1. InN (space group P6_3mc) doped with 8.9×10²⁰ cm⁻³ of Ge replacing 2.78% of the In atoms, periodic dopants in charge state q = 0, undoped lattice parameters from r2SCAN, w/o SOC: HSE06 on r2SCAN geometries (remark: this method missed its lab check) optical band gap widening of the undoped host with the same number of electrons in the rigid-band model 1.732 eV, optical mass for the same number of electrons added to the frozen bands of the undoped host 0.383 m₀, bare plasma energy for the same number of electrons in the rigid bands of the undoped host 1.79 eV
2. N-doped CdTe (F-43m, 2.3×10²⁰ cm⁻³, 1.56% of Te sites substituted), periodically repeated neutral impurity, at the pure host's r2SCAN+rVV10 lattice constants, SOC not included: TASK on r2SCAN geometries (remark: the same calculation in HSE06 missed its lab check) shift of the absorption edge to higher energy 0.002 eV, optical (conductivity) effective mass of holes 0.632 m₀, intraband plasma frequency 0.702 eV
3. Zn₂SnO₄ (P₄₁₂₂) doped with 1.5×10^21 cm^-3 Sb on Zn sites (6.25% substitution), periodic supercell, dopant charge state q = 0, site next to 4 O, undoped r2SCAN cell parameters, site point group 2, SOC not included: LAK on r2SCAN geometries (remark: the same calculation in HSE06 missed its lab check) optical band gap widening of the undoped host with the same number of electrons in the rigid-band model 1.357 eV, optical mass for the same number of electrons added to the frozen bands of the undoped host 0.466 m₀, bare plasma energy for the same number of electrons in the rigid bands of the undoped host 2.14 eV
4. CdTe (F-43m) with N on 6.25% of the Te sites (9.0×10²⁰ cm⁻³), periodic array of neutral dopants, at the undoped r2SCAN+rVV10 lattice, no spin-orbit coupling: r2SCAN (remark: the same calculation in HSE06 missed its lab check) shift of the absorption edge to higher energy 0.007 eV, optical (conductivity) effective mass of holes 0.702 m₀, intraband plasma frequency 1.33 eV
5. Zn₂SnO₄ (P₄₁₂₂) with Mo/(Mo+Zn) = 3.12% (7.7×10²⁰ cm⁻³), neutral impurity under periodic boundary conditions, site surrounded by 6 O, cell held at the undoped r2SCAN lattice, without spin-orbit coupling: TASK on r2SCAN geometries (remark: the same calculation in HSE06 missed its lab check) optical band gap widening of the undoped host with the same number of electrons in the rigid-band model 0.881 eV, optical mass for the same number of electrons added to the frozen bands of the undoped host 0.416 m₀, bare plasma energy for the same number of electrons in the rigid bands of the undoped host 1.60 eV
6. arsenic-doped γ-InSe, R3m, with As substituting for 3.12% of the Se atoms (5.3×10²⁰ /cm³), bulk layered material, dopants in the neutral charge state, periodically repeated, on the site beside 3 In below the midplane of its layer (along z), pristine-host r2SCAN+rVV10 cell, 3m point symmetry, without SOC: TASK on r2SCAN+rVV10 geometries (remark: the same calculation in HSE06 missed its lab check; another form is close in energy, and other methods may prefer it) Burstein–Moss shift ΔEBM (undoped host, rigid bands, same hole concentration) 0.607 eV, rigid-band m*_opt of the dopant-free host at matched hole concentration 0.579 m₀, unscreened plasmon energy of the undoped host at matched hole density in the rigid-band approximation (RBA) 1.12 eV